Formula	Symmetry	Functional	Remark	Result
Na₂PtS₂ (sodium platinum sulfide)	Cmc2₁, orthorhombic	DFT (r2SCAN)	signs depend on the cell's orientation	piezoelectric constant e15 -0.06 C m⁻²; piezoelectric constant e24 -0.07 C m⁻²; piezoelectric constant e31 0.03 C m⁻²; piezoelectric constant e32 0.06 C m⁻²; piezoelectric constant e33 0.07 C m⁻²
BaPtO₃ (barium platinum oxide)	P6₃mc, hexagonal	DFT (r2SCAN)	signs depend on the cell's orientation	piezoelectric constant e15 0.33 C m⁻²; piezoelectric constant e31 0.98 C m⁻²; piezoelectric constant e33 1.36 C m⁻²
Cs₂CoSiO₄	Cmc2₁, orthorhombic	r2SCAN+U and HSE06	signs depend on the cell's orientation	piezoelectric constant e15 -0.04 C m⁻²; piezoelectric constant e24 0.02 C m⁻²; piezoelectric constant e31 0.07 C m⁻²; piezoelectric constant e32 0.02 C m⁻²; piezoelectric constant e33 -0.01 C m⁻²
MnAl₂SeS₃	P1, triclinic	r2SCAN and HSE06	signs depend on the cell's orientation	piezoelectric constant e21 -0.02 C m⁻²; piezoelectric constant e22 -0.01 C m⁻²; piezoelectric constant e23 -0.01 C m⁻²; piezoelectric constant e24 0.02 C m⁻²; piezoelectric constant e25 0.13 C m⁻²; piezoelectric constant e26 -0.01 C m⁻²